Ti impurity at the Sigma 11 (113) symmetric tilt boundary about [1-10] in fcc Rh, substituting on the most open Rh site, one solute atom per 0.84 nm² / r2SCAN meta-GGA (remark: this method missed its lab check) / E_seg relative to a substitutional site in bulk Rh (negative if bound): 0.05 eV